GGA-PBE gives Lu2BiAlO6 [I4/m] an electron effective mass of 0.56 m_e.